First-principles data

Task: estimate the PBE+D2 result for a C substitutional on B in Zr2FeB2 in P4/mbm (25% C).
Answer: density of electronic states g(E) within roughly 0.4 eV on either side of the Fermi level 0.496 states/eV per atom, near-E_F spin polarization 30.90 %, net spin magnetization integrated over the cell 1.196 μB and largest local magnetic moment (spin contribution) 0.848 μB